DFT results

TlCdN3O6 (R3, no. 146)
functional: DFT-r2SCAN
single-axis rms displacement u_rms (Tl, 298 K): 0.181 Å
single-axis rms displacement u_rms (Cd, 298 K): 0.113 Å
single-axis rms displacement u_rms (N, 298 K): 0.132 Å
single-axis rms displacement u_rms (O, 298 K): 0.161 Å